Computed values

Calculations on Ag2Nb2SeS5 (Cm) with LAK yield a D(E) averaged from about 0.2 eV below to about 0.2 eV above EF of 0.024 states/eV per atom.